Simulation summary

## α-TiNBr, ultrathin sheet, 1 layer
PBE+D3(BJ) results
average nearest-neighbor distance: 2.202 Å
thickness between the outermost atoms: 5.493 Å
lattice parameter a: 3.350 Å
unit-cell edge length b: 3.922 Å

## Al2GaSb3(010) in Cm, 19.6 Å film
PBEsol results
average nearest-neighbor distance: 2.651 Å
film thickness t from the outermost nuclear positions: 17.97 Å
closest atom–atom distance: 2.626 Å

## RbSbF6(11-20) in R-3, 3.9 Å film
r2SCAN results
average nearest-neighbor distance: 2.002 Å
film thickness t from the outermost nuclear positions: 2.648 Å
closest atom–atom distance: 1.890 Å

## CaCdS2O8 in Amm2, (010) surface, 3.5 Å film
PBEsol results
average nearest-neighbor distance: 1.627 Å
film thickness t from the outermost nuclear positions: 2.396 Å
closest atom–atom distance: 1.472 Å

## TaBiSe4 in P2/m, ultrathin sheet, 2 layers
PBE+D3(BJ) results
average nearest-neighbor distance: 2.612 Å
thickness between the outermost atoms: 9.213 Å
mean interlayer distance: 5.929 Å

## TaHfN2(11-20) in P-6m2, 4.5 Å film
LDA results
average nearest-neighbor distance: 2.027 Å
film thickness t from the outermost nuclear positions: 2.925 Å
closest atom–atom distance: 1.969 Å

## IrCoCl6 in C2, ultrathin sheet, 1 layer
rev-vdW-DF2 results
average nearest-neighbor distance: 2.269 Å
thickness between the outermost atoms: 2.571 Å
lattice parameter a: 5.882 Å

## BiTlSe2(11-20) in R-3m, 4.3 Å film
PBE results
average nearest-neighbor distance: 2.820 Å
film thickness t from the outermost nuclear positions: 2.425 Å
closest atom–atom distance: 2.694 Å

## MoW2Si6(100) in C2/m, 3.9 Å film
PBEsol results
average nearest-neighbor distance: 2.501 Å
film thickness t from the outermost nuclear positions: 2.472 Å
closest atom–atom distance: 2.459 Å

## ZrN in P63/mmc, (10-10) surface, 11.0 Å film
PBEsol results
average nearest-neighbor distance: 2.230 Å
film thickness t from the outermost nuclear positions: 9.597 Å
closest atom–atom distance: 2.186 Å

## ordered Hf0.5Zr0.5O2(100) in Pmmn, 7.1 Å film
LDA results
average nearest-neighbor distance: 1.997 Å
film thickness t from the outermost nuclear positions: 5.669 Å
closest atom–atom distance: 1.970 Å

## ordered W0.5Mo0.5GeSi(110) in P4mm, 4.6 Å film
PBE results
average nearest-neighbor distance: 2.555 Å
film thickness t from the outermost nuclear positions: 3.208 Å
closest atom–atom distance: 2.503 Å

## NiGe(010) in Pmmn, 6.7 Å film
PBE results
average nearest-neighbor distance: 2.381 Å
film thickness t from the outermost nuclear positions: 5.001 Å
closest atom–atom distance: 2.346 Å

## GaAl4P5 in R3m, (11-20) surface, 5.8 Å film
PBE results
average nearest-neighbor distance: 2.354 Å
film thickness t from the outermost nuclear positions: 4.311 Å
closest atom–atom distance: 2.332 Å

## MnNiSeTe in P3m1, (11-20) surface, 7.8 Å film
PBE results
remark: doubtful
average nearest-neighbor distance: 2.436 Å
film thickness t from the outermost nuclear positions: 7.609 Å
closest atom–atom distance: 2.355 Å

## LiInTe2 in P3m1, (11-20) surface, 4.6 Å film
PBE results
average nearest-neighbor distance: 2.706 Å
film thickness t from the outermost nuclear positions: 3.122 Å
closest atom–atom distance: 2.671 Å

## NiMnP2S6 in C2, ultrathin sheet, 2 layers
rev-vdW-DF2 results
average nearest-neighbor distance: 2.142 Å
thickness between the outermost atoms: 9.552 Å
mean interlayer distance: 6.379 Å

## CdLi3(110) in Fm-3m, 9.3 Å film
PBEsol results
remark: doubtful
average nearest-neighbor distance: 2.800 Å

## WSeTe in Pnnm, ultrathin sheet, 2 layers
rev-vdW-DF2 results
average nearest-neighbor distance: 2.607 Å
thickness between the outermost atoms: 10.69 Å
mean interlayer distance: 6.898 Å

## β-BiKS2(11-20), 12.3 Å film
r2SCAN results
average nearest-neighbor distance: 2.742 Å
film thickness t from the outermost nuclear positions: 11.08 Å
closest atom–atom distance: 2.562 Å

## TiCuAl2 in Imm2, (100) surface, 5.5 Å film
PBE results
average nearest-neighbor distance: 2.579 Å
film thickness t from the outermost nuclear positions: 4.706 Å
closest atom–atom distance: 2.563 Å

## GaAl3N4 in Cm, (010) surface, 7.8 Å film
PBEsol results
average nearest-neighbor distance: 1.851 Å
film thickness t from the outermost nuclear positions: 6.360 Å
closest atom–atom distance: 1.790 Å

## Ge2Bi2Se5 in P-3m1, ultrathin sheet, 2 layers
r2SCAN+rVV10 results
average nearest-neighbor distance: 2.826 Å
thickness between the outermost atoms: 29.83 Å
mean interlayer distance: 16.34 Å

## Re2AlB2 in Cmmm, (110) surface, 11.7 Å film
r2SCAN results
average nearest-neighbor distance: 2.092 Å
film thickness t from the outermost nuclear positions: 10.56 Å
closest atom–atom distance: 1.794 Å